Calculated properties

Within r2SCAN+rVV10, the etch step (*Ge)2(*GeH)Ge(SH) + HF(g) + HF(g) → (*Ge)2GeF(SH) + *GeH2 + HF(g) (HF breaking the Ge-Ge dimer bond, with a second HF as the proton's relay) on Ge(100)-(2×1) bearing one H and one SH per dimer, with the SH groups lined up along one side of the row (at a site where one Ge atom starts bonded to S at 2.26, Ge at 2.45, Ge at 2.46, Ge at 2.50 Å, 1.28 nm² cell) is found to have a product-state length of the new Ge-F bond of 1.78 Å and a product-state length of the new Ge-H bond of 1.52 Å.